Simulation summary

formula & space group & expt. & functional & remark & result \\
\hline
NdMn4Al8 & I4/mmm & - & r2SCAN meta-GGA & 4f moments left out & magnetic moment 0.00 μB/atom \\
silicon(IV) oxide (100) & I-42d & SiO2 (amorphous): mean surface energy 0.26 J/m² (296 K, total surface energy (enthalpy), heat of solution) & r2SCAN meta-GGA & - & surface energy 1.33 J/m2 \\
Bi2CuFeO6 & P21/c & - & r2SCAN+U & - & calculated band gap 0.26 eV \\
pyrochlore Lu2Pt2O7 & - & - & r2SCANh, of the electrons alone, at long wavelengths & - & birefringence 0.000; refractive index 2.432 \\